Calculated properties

## HfMnPt2 (I4/mmm)
PBEsol results
elastic constant C12: 156.2 GPa
elastic constant C13: 159.3 GPa
elastic constant C33: 354.3 GPa
elastic constant C44: 110.8 GPa
largest single-site spin moment (m_max): 3.389 Bohr magnetons
Hill-averaged Poisson ratio: 0.308

## Fe3Mn (Pm-3m)
PBEsol results
remark: doubtful
elastic constant C12: 160.3 GPa
elastic constant C44: 229.7 GPa
largest single-site spin moment (m_max): 2.211 Bohr magnetons
Hill-averaged Poisson ratio: 0.212
aggregate compressional wave velocity V_P: 6.904 km/s
shear sound speed (polycrystalline): 4.173 km/s

## FeMoV2 (F-43m)
PBEsol results
elastic constant C12: 143.2 GPa
elastic constant C44: 75.81 GPa
largest single-site spin moment (m_max): 0.276 Bohr magnetons
Hill-averaged Poisson ratio: 0.319
aggregate compressional wave velocity V_P: 6.636 km/s
shear sound speed (polycrystalline): 3.419 km/s

## CoPtZnZr (I-4m2)
PBEsol results
elastic constant C12: 163.5 GPa
elastic constant C44: 74.46 GPa
largest single-site spin moment (m_max): 0.965 Bohr magnetons
Hill-averaged Poisson ratio: 0.385
aggregate compressional wave velocity V_P: 4.542 km/s
shear sound speed (polycrystalline): 1.967 km/s

## CuFeHf2 (Fm-3m)
PBEsol results
elastic constant C12: 131.6 GPa
elastic constant C44: 58.36 GPa
largest single-site spin moment (m_max): 0.542 Bohr magnetons
Hill-averaged Poisson ratio: 0.355
aggregate compressional wave velocity V_P: 4.255 km/s
shear sound speed (polycrystalline): 2.019 km/s

## AuFe4Zr (F-43m)
PBEsol results
remark: doubtful: two programs disagree under PBEsol
elastic constant C12: 129.8 GPa
Hill-averaged Poisson ratio: 0.273
aggregate compressional wave velocity V_P: 5.361 km/s

## FeInRh2 (P4/mmm)
PBEsol results
elastic constant C12: 207.1 GPa
elastic constant C13: 166.5 GPa
elastic constant C33: 249.7 GPa
elastic constant C44: 99.46 GPa
largest single-site spin moment (m_max): 3.233 Bohr magnetons
Hill-averaged Poisson ratio: 0.396

## L12 Ni3Pd (Pm-3m)
PBEsol results
elastic constant C12: 176.5 GPa
elastic constant C44: 130.8 GPa
largest single-site spin moment (m_max): 0.733 Bohr magnetons
Hill-averaged Poisson ratio: 0.305
aggregate compressional wave velocity V_P: 5.864 km/s
shear sound speed (polycrystalline): 3.105 km/s

## Ni3Rh (I4/mmm)
PBEsol results
elastic constant C12: 194.9 GPa
elastic constant C13: 189.6 GPa
elastic constant C33: 335.6 GPa
elastic constant C44: 151.1 GPa
largest single-site spin moment (m_max): 0.714 Bohr magnetons
Hill-averaged Poisson ratio: 0.298

## FeMnSn2 (Fm-3m)
PBEsol results
elastic constant C12: 94.88 GPa
elastic constant C44: 9.55 GPa
largest single-site spin moment (m_max): 2.871 Bohr magnetons
Hill-averaged Poisson ratio: 0.449
aggregate compressional wave velocity V_P: 3.628 km/s
shear sound speed (polycrystalline): 1.107 km/s

## CoMn2Zn (P4mm)
PBEsol results
remark: doubtful
elastic constant C12: 94.54 GPa
elastic constant C13: 120.5 GPa
elastic constant C33: 208.6 GPa
elastic constant C44: 116.3 GPa
largest single-site spin moment (m_max): 2.224 Bohr magnetons
Hill-averaged Poisson ratio: 0.277

## FeNiRh (I4mm)
PBEsol results
elastic constant C12: 107.9 GPa
elastic constant C13: 171.8 GPa
elastic constant C33: 277.9 GPa
elastic constant C44: 141.6 GPa
largest single-site spin moment (m_max): 2.534 Bohr magnetons
Hill-averaged Poisson ratio: 0.297

## CoGaPdSc (F-43m)
PBEsol results
remark: not the ground state
elastic constant C12: 134.0 GPa
elastic constant C44: 73.83 GPa
largest single-site spin moment (m_max): 0.755 Bohr magnetons
unscreened plasma energy averaged over polarisation directions: 4.496 eV
directionally averaged resistivity–mean free path product: 11.71 10⁻¹⁶ Ω m²
Hill-averaged Poisson ratio: 0.367

## Co2NiTa (P4/mmm)
PBEsol results
elastic constant C12: 175.8 GPa
elastic constant C13: 202.4 GPa
elastic constant C33: 381.9 GPa
elastic constant C44: 176.6 GPa
largest single-site spin moment (m_max): 0.398 Bohr magnetons
Hill-averaged Poisson ratio: 0.273

## AuCu2Ni (R3m)
PBEsol results
elastic constant C12: 148.3 GPa
elastic constant C13: 120.9 GPa
elastic constant C33: 279.0 GPa
elastic constant C44: 53.23 GPa
largest single-site spin moment (m_max): 0.310 Bohr magnetons
Hill-averaged Poisson ratio: 0.354

## Cu2GdMg (Fm-3m)
r2SCAN results
elastic constant C12: 55.68 GPa
elastic constant C44: 21.46 GPa
largest single-site spin moment (m_max): 6.919 Bohr magnetons
Hill-averaged Poisson ratio: 0.358
aggregate compressional wave velocity V_P: 3.829 km/s
shear sound speed (polycrystalline): 1.801 km/s

## L12 Ni3V
PBEsol results
elastic constant C12: 185.4 GPa
elastic constant C44: 127.2 GPa
largest single-site spin moment (m_max): 0.836 Bohr magnetons
Hill-averaged Poisson ratio: 0.310
aggregate compressional wave velocity V_P: 6.524 km/s
shear sound speed (polycrystalline): 3.423 km/s

## CuMnSe2 (P-4m2)
rVV10 results
elastic constant C12: 19.36 GPa
elastic constant C13: 19.13 GPa
elastic constant C33: 35.58 GPa
elastic constant C44: 8.49 GPa
largest single-site spin moment (m_max): 3.711 Bohr magnetons
Hill-averaged Poisson ratio: 0.302

## CoCuNi (P3m1)
PBEsol results
elastic constant C12: 148.9 GPa
elastic constant C13: 114.7 GPa
elastic constant C33: 378.1 GPa
elastic constant C44: 78.19 GPa
largest single-site spin moment (m_max): 1.631 Bohr magnetons
Hill-averaged Poisson ratio: 0.306

## AlSc2Ti (Fm-3m)
PBEsol results
elastic constant C12: 70.30 GPa
elastic constant C44: 66.88 GPa
largest single-site spin moment (m_max): 1.602 Bohr magnetons
Hill-averaged Poisson ratio: 0.305

## CrMn2Ni (Fm-3m)
PBEsol results
remark: doubtful
elastic constant C12: 170.3 GPa
elastic constant C44: 120.6 GPa
largest single-site spin moment (m_max): 2.391 Bohr magnetons
Hill-averaged Poisson ratio: 0.362

## CuFeInTi (F-43m)
PBEsol results
remark: not the ground state
elastic constant C12: 124.1 GPa
elastic constant C44: 79.18 GPa
largest single-site spin moment (m_max): 1.528 Bohr magnetons
Hill-averaged Poisson ratio: 0.345
aggregate compressional wave velocity V_P: 4.974 km/s
shear sound speed (polycrystalline): 2.417 km/s

## FePtSi2 (P4/mmm)
PBEsol results
elastic constant C12: 158.8 GPa
elastic constant C13: 189.6 GPa
elastic constant C33: 291.5 GPa
elastic constant C44: 63.23 GPa
largest single-site spin moment (m_max): 1.368 Bohr magnetons
Hill-averaged Poisson ratio: 0.371

## Fe7Ga (I4/mmm)
PBEsol results
remark: doubtful: two programs disagree under PBEsol
elastic constant C12: 8.49 GPa

## AlCoIrNb (F-43m)
PBEsol results
elastic constant C12: 196.9 GPa
elastic constant C44: 119.6 GPa
largest single-site spin moment (m_max): 1.503 Bohr magnetons
Hill-averaged Poisson ratio: 0.339
aggregate compressional wave velocity V_P: 5.560 km/s
shear sound speed (polycrystalline): 2.743 km/s